- Zn3STe2 [P63mc, #186]: PET-OMAD-S (machine-learned potential) mean atomic volume 25.0 Å^3/atom
- In6AlP4As3 [R3m, #160]: DFT-PBEsol mean atomic volume 25.8 Å^3/atom
- CsMgBeCl5 [P1, #1]: DFT-PBEsol mean atomic volume 28.5 Å^3/atom
- BaMg2PAs [P3m1, #156]: DFT-r2SCAN mean atomic volume 26.0 Å^3/atom
- Ni2SnSb [P-6m2], -1.2% biaxial strain in the (0001) plane: MACE-MPA-0 (machine-learned potential) mean atomic volume 17.4 Å^3/atom
- Al3InSi2O10 [Pnn2]: DFT-PBEsol mean atomic volume 11.6 Å^3/atom
- KRbLaYTe4 [P2/m, #10], +1.6% equibiaxial strain in (001): DFT-HSE06 mean atomic volume 39.4 Å^3/atom
- K4SiGeP4 [I222, #23]: SCAN+rVV10 mean atomic volume 27.2 Å^3/atom
- GaSb [P42/mnm, #136]: DFT-r2SCAN mean atomic volume 30.5 Å^3/atom
- Si3GeC6 [Cm, #8], +0.75% equibiaxial strain in (100): DFT-HSE06 mean atomic volume 10.1 Å^3/atom
- GeClI [Pnma, #62]: rVV10 mean atomic volume 30.6 Å^3/atom
- Mo2CrS2Se4 [P3m1]: optB88-vdW (remark: not the ground state; doubtful) mean atomic volume 20.0 Å^3/atom
- TaW5 [Cmmm, #65]: TPSS mean atomic volume 16.0 Å^3/atom
- LaTi2Ga4 [I4/mmm, #139]: SOGGA mean atomic volume 17.9 Å^3/atom
- CuInSSe [I212121, #24], uniaxial strain ε = -0.75% along [001]: B3PW91 mean atomic volume 23.2 Å^3/atom
- CuAu-ordered GaAlN2: optB88-vdW mean atomic volume 11.2 Å^3/atom